AlN [P63mc], H on N's site at the threading screw (c-type) dislocation, Burgers vector [0001], line along [0001], lowest core structure found, one defect per 10.0 Å of line by HSE06 on r2SCAN geometries (remark: the same calculation in r2SCAN missed its lab check in Si) -> Eb to the dislocation (Eb > 0 attractive), EF at midgap, q_core = 0, q_bulk = +2 4.45 eV, Eb to the dislocation (q = +2, Eb > 0 attractive) 3.60 eV, Eb to the dislocation (q = 0, Eb > 0 attractive) 5.16 eV, Eb to the dislocation (q = -1, Eb > 0 attractive) 6.05 eV
reaction MoCp(CO)2(NO)* → Mo(CO)2(NO)* + (Cp)* on Mo(110) precovered with 11.4 O per nm², in-plane cell area 1.75 nm² by rev-vdW-DF2 (remark: this method missed its lab check on clean surfaces' barriers; the layer has a lower arrangement that the search missed; the layer rearranges into a higher form than its reference, and a lower one may exist; the clean surface's value is doubtful) -> change in transition-state energy from the clean surface, with both energies relative to the gas 3.76 eV
Ta₂N [P-31m], Bi substituting for N (BiN), most favorable crystallographically distinct site, rich conditions limited only by the pure elements or spontaneous vacancies, no other intermetallics or compounds included by optB86b-vdW on r2SCAN geometries (remark: not checked against measurements) -> Bi impurity formation energy in the Ta-rich limit, referenced to bulk Bi 8.93 eV, Bi impurity formation energy in the N-rich limit, referenced to bulk Bi 12.02 eV
(111) surface of β-PbF₂, reaction Pb* + 2 F* + 2 CH4(g) → Pb vacancy + Pb(CH3)2(g) + 2 HF(g) at a top Pb atom (originally bonded to 7 F), surface area of 1.35 nm² per cell by HSE06-D3(BJ)//r2SCAN+rVV10 (remark: r2SCAN+rVV10 missed its lab check on which materials etch; may include a rearrangement of the surface; the vacancy's form may be peculiar to r2SCAN+rVV10) -> overall reaction energy, normalised to the number of atoms removed 6.00 eV
β-Ga2O3 [C2/m], F on O's site next to a vacancy of Ga, on the Ga site with 4 O neighbours at a mean 1.84 Å and the O site with 3 Ga neighbours at a mean 1.91 Å, net spin 3 μB at charge +1 and 2 μB at charge 0, in a metastable form at charge 0 by HSE (remark: the spin is unsure; such barriers missed their lab check, and real ones can be far lower) -> non-radiative electron-capture barrier by Marcus theory, starting from charge state +1 0.67 eV
amorphous indium zinc oxide with an atomic In:Zn ratio of 1:2, O atom (of a hydroxyl; neighbours Zn at 2.03 Å (which has 5 O), Zn at 2.05 Å (4 O), In at 2.26 Å (6 O); H at 0.969 Å; 0.97 Å from the defect) at interstitial H (charge +1; as a hydroxyl; nearest metals Zn at 2.4 Å, Zn at 2.4 Å, Zn at 2.5 Å, Zn at 2.6 Å and In at 2.8 Å) by r²SCAN (remark: not checked against measurements; a learned potential made the glass; without the cell's charged background, about 0.2 eV higher per unit of positive charge; with the core hole its sign may differ) -> initial-state contribution to the O 1s binding energy shift from the average over O atoms in the defect-free film 1.08 eV, O 1s binding energy shift in the initial-state approximation, relative to the same atom without the defect 1.41 eV
zinc-blende GaAs [F-43m], C–vacancy defect pair (CAs–VAs), charge -1, spin 1/2, about C1 symmetry, nucleus: Ga with 3 As at 2.50 to 2.61 Å and 1 Ga at 2.84 Å, 3.56 Å from the atom with the most spin by HSE (remark: this charge is never the stable one; the isotropic part lacks core polarization) -> ⁶⁹Ga principal hyperfine coupling constant (smallest in magnitude) 264 MHz, intermediate-magnitude principal value of the ⁶⁹Ga hyperfine tensor 271 MHz, principal value of A(⁶⁹Ga) with the greatest magnitude 295 MHz
the reaction HCHO* → CH2* + O* on Hf/N-terminated HfN(100) by harmonic transition-state theory on r2SCAN+rVV10//rev-vdW-DF2 (remark: the same calculation in rev-vdW-DF2 missed its lab check on barriers) -> log10(k1/s⁻¹), forward step, T = 200 °C 2.6, log10(k1/s⁻¹), forward step, T = 300 °C 4.5, log10(k1/s⁻¹), forward step, T = 400 °C 5.8, base-10 logarithm of the per-site reverse rate constant in s⁻¹ at 300 °C and unit coverages 0.9, log10 of the reactive sticking coefficient at 300 °C 0.0
gaseous HfCp2F2, name: bis(cyclopentadienyl)difluorohafnium by binary-encounter-Bethe (BEB) theory on G0W0 levels//ωB97X-D3(BJ) (remark: not checked against measurements) -> σ_ion (total, electron impact, 70 eV) 29.3 Å², σ_ion (total, electron impact, 100 eV) 28.9 Å², σ_ion (total, electron impact, 200 eV) 23.5 Å², σ_ion (total, electron impact, 500 eV) 14.1 Å², σ_ion (total, electron impact, 1000 eV) 8.61 Å²
single Al adatom on the Al_0.75Pb_0.25 surface alloy on Al(111) (alloyed in the top layer only) by GGA-PBEsol (remark: the same calculation in r2SCAN+rVV10 missed its lab check on metal adatoms; the adatom is metastable, as it's lower once it enters or rearranges the surface; the added element's arrangement is assumed) -> adatom adsorption energy, E_ads = E(slab+atom) − E(slab) − E(atom) -3.084 eV
a-Si₃N₄ surface (4.3 NH₂ nm⁻², 4.3 NH nm⁻²), band of the antisymmetric Hf-Cl stretch of Cl bonded to Hf (mixed with the Hf-N stretch of NH2 bonded to Hf and Si; one mode per cell) at the reacting site after the step N-H* + HfCl4 → N-HfCl3* + HCl, in-plane cell area of 1.2 nm² by r2SCAN+rVV10 (remark: one small patch, and a learned potential made the glass; the product may have lower forms) -> mean internuclear distance r of the bonds taking part in the stretch 2.342 Å, longitudinal Cartesian force constant between the bonded atoms 13.1 eV/Å²
the reaction Rh(C2H4)2(acac)(g) + 1/2 CH3OH(g) → Rh(s) + Hacac(g) + 2 C2H4(g) + 1/2 HCHO(g), Hacac: acetylacetone (enol), acac: acetylacetonate by ωB97M(2) with measured sublimation enthalpies (remark: the same calculation in ωB97M-V missed its lab check) -> heat of reaction at 298 K (ΔH) 0.39 eV